Computed values

* amorphous InGaZnO4 of low density (5.53 g/cm³), O atom (bonded to 2 In, 1 Ga and 1 Zn at 1.91 to 2.42 Å), defect-free, quenched sample 7: r2SCAN with semicore states (remark: such values missed their lab check; a learned potential made the glass; the sign means little, as η is near 1) quadrupole coupling C_Q of ¹⁷O -2.72 MHz
* amorphous In-Ga-Zn oxide (In:Ga:Zn = 2:1:1), O atom (of a hydroxyl; neighbours In at 2.24 Å (which has 6 O), In at 2.39 Å (5 O), In at 2.44 Å (6 O); H at 0.993 Å; 0.99 Å from the defect) at interstitial H (charge -1; as a hydroxyl; nearest metals In at 2.5 Å, In at 2.7 Å, Zn at 2.8 Å, Zn at 2.8 Å and In at 2.9 Å): LAK on r2SCAN geometries (remark: such values missed their lab check; a learned potential made the glass; the structure isn't a minimum in HSE06; metals trap two of the electrons, and in HSE06 such forms are almost never as stable as charge +1; includes a lasting rearrangement of the glass; the sign means little, as η is near 1) quadrupole coupling C_Q of ¹⁷O -5.34 MHz, field-gradient asymmetry η 0.88
* amorphous InGaZnO_x (In/Ga/Zn molar ratio 2/1/2), O atom (bonded to 1 In and 2 Zn at 1.89 to 2.08 Å), defect-free, quenched sample 1: HSE06 on r2SCAN geometries (remark: such values missed their lab check; a learned potential made the glass) quadrupole coupling C_Q of ¹⁷O 4.80 MHz
* amorphous In-Ga-Zn oxide (In:Ga:Zn = 1:1:2), O atom (bonded to 3 In and 1 Zn; to 2 In and 2 Zn without the defect; 3.59 Å from the defect) at an O vacancy (charge +2; the missing O was bonded to 3 In and 1 Zn; nearest metals In at 2.1 Å, In at 2.2 Å, Zn at 2.4 Å, In at 2.8 Å and Zn at 3.5 Å): HSE06 on r2SCAN geometries (remark: such values missed their lab check; a learned potential made the glass; includes a lasting rearrangement of the glass) quadrupole coupling C_Q of ¹⁷O 2.25 MHz
* amorphous InGaZnO_x (In/Ga/Zn molar ratio 1/3/2), O atom (bonded to 1 In and 3 Zn at 1.95 to 2.10 Å), defect-free, quenched sample 1: HSE06 on r2SCAN geometries (remark: such values missed their lab check; a learned potential made the glass) quadrupole coupling C_Q of ¹⁷O 3.27 MHz
* amorphous InGaZnO_x (In/Ga/Zn molar ratio 4/1/1), O atom (bonded to 4 In; 2.74 Å from the defect) at an O vacancy holding one H (charge -1; as H on metal; the missing O was bonded to 2 In and 1 Ga; nearest metals In at 1.7 Å, In at 1.8 Å, In at 2.1 Å, In at 3.0 Å and In at 3.6 Å): LAK on r2SCAN geometries (remark: such values missed their lab check; a learned potential made the glass; it may ionize in a larger cell; metals trap two of the electrons, and in HSE06 such forms are almost never as stable as charge +1) quadrupole coupling C_Q of ¹⁷O 3.03 MHz
* In2O3 in the amorphous phase, O atom (bonded to 4 In at 2.14 to 2.24 Å), defect-free, quenched sample 1: LAK on r2SCAN geometries (remark: such values missed their lab check; a learned potential made the glass) quadrupole coupling C_Q of ¹⁷O -1.60 MHz
* Ga2O3 in the amorphous phase, O atom (bonded to 3 Ga; 3.98 Å from the defect) at an O vacancy holding one H (charge -1; as H on metal; the missing O was bonded to 3 Ga; nearest metals Ga at 1.7 Å, Ga at 1.9 Å, Ga at 2.2 Å, Ga at 2.7 Å and Ga at 3.2 Å): DFT (r2SCAN) (remark: such values missed their lab check; a learned potential made the glass; metals trap two of the electrons, and in HSE06 such forms are almost never as stable as charge +1) quadrupole coupling C_Q of ¹⁷O 4.44 MHz, field-gradient asymmetry η 0.56